Calculations on a defect pair of a hydrogen interstitial defect and an iron-for-gallium substitution in monoclinic gallium oxide (charge +1, spin 5/2, on the Ga site with 6 O at a mean 2.00 Å, about Cs symmetry, nucleus: Ga with 4 O at 1.83 to 1.85 Å, 3.31 Å from the atom with the most spin, mean of 2 alike) with r2SCAN on HSE06 geometries yield a quadrupole coupling eQVzz/h of ⁶⁹Ga of 14.6 MHz and a net spin on the atom (in its Voronoi cell) of 0.007 electrons.
With r2SCAN + a Boltzmann size-effect model, we obtain for Re3N (space group P-6m2) ((11-20) top surface, current along [1-100], single crystal with fully diffuse surfaces) (remark: not checked against measurements; its bulk resistivity comes from a calculation that missed its lab check) a square-wire resistivity at 295 K (5 nm wide) of 34.0 μΩ cm, a square-wire resistivity at 295 K (10 nm wide) of 25.1 μΩ cm and a square-wire resistivity at 295 K (20 nm wide) of 20.7 μΩ cm.
Calculations on the bcc Mo(110) / C11b Re2Al(103) junction (bottom-to-top order, commensurate at 6:2 surface unit cells, ≤2.8% strain, close-packed directions aligned) with LAK + Landauer transport (remark: the same calculation in r2SCAN missed its lab check on sharp joins of pure metals; an idealized interface) yield a specific resistance of 1.89 fΩ m², a mean electron reflection probability (incident from the lower Mo) of 72.8 %, a mean electron reflection probability (incident from the upper Re2Al) of 46.4 % and a Landauer conductance per area of 0.3156 ×10¹⁵ S/m².
Calculations on the reaction C4H10N* → C4H9N + H* at a full inhibitor layer of butylamine (bound by BuNH2 → C4H10N* + ½ H2; 5.9 per nm²) on clean Mo(110) surface (1.54 nm² periodic slab model) with transition-state theory on optB88-vdW//r2SCAN+rVV10 (remark: r2SCAN+rVV10 missed its lab check on layers' densities and losses) yield a Arrhenius activation energy of desorption of the gaseous product (250 °C) of 2.00 eV and a log10 of the rate constant of desorption of the gaseous product in s⁻¹ (250 °C) of 0.1.
Calculations on Sn(NMe2)4 adsorbed on bare NiSi(010), in the setting Pnma, whose b is the shortest axis (coverage 0.44 × 10¹⁴ cm⁻², molecular state) with r2SCAN+rVV10 (remark: the thin slab distorts; the surface is metastable, as it has a lower form; at best metastable, as a reacted form is lower in r2SCAN+rVV10) yield a net Bader charge on the adsorbate of -0.28 e and a work function change on adsorption of -0.39 eV.
With rev-vdW-DF2, we obtain for Pt(MeCp)(CH3)2 adsorbed on Si-terminated PtSi(011) (axes b < a < c) a net Bader charge on the adsorbate of -1.11 e, a work function change on adsorption (one adsorbate per 1.58 nm²) of -0.58 eV and a highest harmonic wavenumber of the adsorbate of 3081 cm-1.
With r2SCAN+rVV10 in VASP, we obtain for adsorption structure of SiF₄ on bare, non-hydroxylated m-ZrO₂(1̄11) (coverage 0.75 × 10¹⁴ cm⁻², molecular state) (remark: not checked against measurements; at best metastable, as a reacted form is lower in r2SCAN+rVV10) an adsorption energy (negative if bound) of -2.01 eV.
With r2SCAN, we obtain for fluorine trapped by the rhodium vacancy in cubic rhodium aluminide (space group Pm3̄m) (F coordinated by 2 Al) (remark: not checked against measurements) a binding energy of interstitial F to the vacancy (positive if they attract, without zero-point energy) of 2.74 eV and a binding energy of interstitial F to the vacancy (positive if they attract, with zero-point energy) of 2.77 eV.
With ωB97M-V//ωB97X-D3(BJ), we obtain for the gas-phase dissociative ionization e⁻ + SbMe2 → SbMe⁺ + CH3 + 2 e⁻ (remark: not checked against measurements) a thermochemical threshold energy at 0 K of 10.17 eV.
Calculations on the gas-phase dissociative electron attachment e⁻ + GeCl2I → GeCl2 + I⁻ with r2SCAN-D4//ωB97X-D3(BJ) (remark: not checked against measurements) yield a thermochemical threshold energy at 0 K of -2.01 eV.
With detailed balance with unit sticking on RPBE//rev-vdW-DF2, we obtain for C₂H₄ on Al/Co-terminated CoAl(110) (remark: the same calculation in rev-vdW-DF2 missed its lab check on binding energies) a log10 of the desorption rate constant in s⁻¹ (200 °C) of 10.8, a log10 of the desorption rate constant in s⁻¹ (300 °C) of 11.9 and a log10 of the desorption rate constant in s⁻¹ (400 °C) of 12.6.
With r2SCAN+rVV10 with PBEsol's Born charges and ε∞, we obtain for rutile TiO2 with 2 Al for Ti and 1 O vacancy in 8 formula units (lowest arrangement found, (110) film clamped to the lattice of SnO2, space group P1, the ideal rutile cell's axes a ≤ b, single domain at 0 K and fixed strain) (remark: this method missed its lab check; the cell is polar, so this may be a frozen ferroelectric's response; undoped rutile TiO2 comes out much too soft) a mean static permittivity of 46.4, a static permittivity normal to the film of 55.2, a static permittivity along a of 43.2, a static permittivity along b of 47.8 and a static permittivity along c of 48.1.